DFT results

[DFT (r2SCAN)] B impurity in the Σ5 (001) twist GB of bcc Mo, preferred interstitial site, areal solute density 1/0.99 nm⁻² (remark: this method missed its lab check): solute binding energy relative to an interstitial site in bulk Mo, negative if bound = -3.45 eV
[DFT (r2SCAN)] N at the coincidence interface of Mo(110) with Ti-terminated TiN(111), most stable interstitial site, one solute atom per 0.98 nm², matched at 14:13 surface cells, rotated by 0.8°, TiN strained by 0.2% and -2.7% (remark: not checked against measurements; an idealized interface, with no sites tried inside the TiN): solute binding energy relative to an interstitial site in bulk Mo, negative if bound = -2.86 eV
[RPBE] H at the coincidence interface of Mo(110) with Ti(0001), one solute atom per 1.05 nm², matched at 15:14 surface cells, rotated by 0.4°, Ti strained by 1.4% and -0.6% (remark: not checked against measurements; an idealized interface, with no sites tried inside the Ti; the partner has distorted): lowest segregation energy, referenced to an interstitial site in bulk Mo (negative values favour segregation) = -1.22 eV
[RPBE] C at the Mo(110)/β-Si3N4(0001) coincidence interface, interfacial solute density of one atom per 1.05 nm², 15:2 surface cells in coincidence at 19.5°, Si3N4 side strained by 3.6% and 1.5% (remark: not checked against measurements; an idealized interface, with no sites tried inside the Si3N4): lowest segregation energy, referenced to an interstitial site in bulk Mo (negative values favour segregation) = -1.52 eV
[DFT-PBEsol] O segregated to the coincidence interface between Mo(110) and N-terminated wurtzite AlN(000-1), interfacial solute density of one atom per 0.84 nm², 6:5 surface cells in coincidence at 19.5°, AlN side strained by 1.4% and -0.6% (remark: not checked against measurements; an idealized interface, with no sites tried inside the AlN; a lower, rearranged form isn't counted): lowest segregation energy, referenced to an interstitial site in bulk Mo (negative values favour segregation) = -2.02 eV
[DFT (r2SCAN)] H at the coincidence interface of Mo(110) with Ta-terminated WC-type TaN(0001), one solute atom per 1.05 nm², matched at 15:14 surface cells, rotated by 0.4°, TaN strained by 1.4% and -0.7% (remark: not checked against measurements; an idealized interface, with no sites tried inside the TaN): lowest segregation energy, referenced to an interstitial site in bulk Mo (negative values favour segregation) = -0.82 eV
[DFT (r2SCAN)] oxygen at the coincidence-lattice interface between the (110) face of Mo and the (0001) face of Ru, one solute per 1.05 nm² of interface, lattice-matched at 15:16 surface cells with a 24.7° twist, mismatch strain of 3% and 0.9% taken up by Ru (remark: not checked against measurements; an idealized interface, with no sites tried inside the Ru): lowest segregation energy, referenced to an interstitial site in bulk Mo (negative values favour segregation) = -1.08 eV